bare wurtzite ZnO(10-10), ordered monolayer of the alcohol C10H5F17O (R-OH → RO* + H*, R = 1H,1H,2H,2H-perfluorodecyl, H* on a surface anion), 2.98 molecules per nm², 1 per cell
functional: rev-vdW-DF2
remark: this kind of calculation missed its lab check; protons moved, so the layer isn't quite the equation's product
ML thickness (top atom of uncoated substrate to top atom of film, leaving out H): 11.9 Å

bare θ-TaN(0001), ending in Ta, ordered monolayer of the amine C4H11N (R-NH2 → RNH2*, R = butyl), 3.84 molecules per nm², 2 per cell
functional: rev-vdW-DF2
remark: this kind of calculation missed its lab check
ML thickness (top atom of uncoated substrate to top atom of film, leaving out H): 5.8 Å

bare anatase TiO2(101), ordered monolayer of C6H6O (R-OH → RO* + H*, R = phenyl, H* on a surface anion), 3.45 molecules per nm², 2 per cell
functional: rev-vdW-DF2
remark: this kind of calculation missed its lab check
ML thickness (top atom of uncoated substrate to top atom of film, leaving out H): 4.4 Å

bare Pd(111), ordered monolayer of the phosphonic acid C10H6F17O3P (R-PO(OH)2 → RPO3H* + ½ H2, R = 1H,1H,2H,2H-perfluorodecyl), 3.05 molecules per nm², 1 per cell
functional: rev-vdW-DF2
remark: this kind of calculation missed its lab check; r2SCAN+rVV10's magnetism here may be an artefact
ML thickness (top atom of uncoated substrate to top atom of film, leaving out H): 13.4 Å

bare CoSi2(111), ending in a Si-Co-Si trilayer, ordered monolayer of the thiol C12H26S (R-SH → RS* + ½ H2, R = dodecyl), 4.1 molecules/nm², 2 per cell
functional: rev-vdW-DF2
remark: this kind of calculation missed its lab check
ML thickness (top atom of uncoated substrate to top atom of film, leaving out H): 12.5 Å

clean AlN(10-10), ordered monolayer of the carboxylic acid C13H10O2 (R-COOH → RCOO* + H*, R = biphenyl-4-yl, H* on a surface anion), 4.32 molecules/nm², 2 per cell
functional: rev-vdW-DF2
remark: this kind of calculation missed its lab check
ML thickness (top atom of uncoated substrate to top atom of film, leaving out H): 10.2 Å

H–Si(111) (one H on each surface Si), ordered monolayer of the alkene C13H24 (Si-H* + R-CH=CH2 → Si-CH2CH2R*, R = undec-10-enyl), 3.91 molecules/nm², 2 per cell
functional: rev-vdW-DF2
remark: this kind of calculation missed its lab check
ML thickness (top atom of uncoated substrate to top atom of film, leaving out H): 12.4 Å

clean GaN(10-10), ordered monolayer of the phosphonic acid C6H7O3P (R-PO(OH)2 → RPO3H* + H*, R = phenyl, H* on a surface anion), 4.06 molecules/nm², 2 per cell
functional: rev-vdW-DF2
remark: this kind of calculation missed its lab check; protons moved, so the layer isn't quite the equation's product
ML thickness (top atom of uncoated substrate to top atom of film, leaving out H): 6.9 Å

bare Ir(111), ordered monolayer of the carboxylic acid C12H22O2 (R-COOH → RCOO* + ½ H2, R = undec-10-enyl), 3.93 molecules per nm², 1 per cell
functional: rev-vdW-DF2
remark: this kind of calculation missed its lab check
ML thickness (top atom of uncoated substrate to top atom of film, leaving out H): 12.8 Å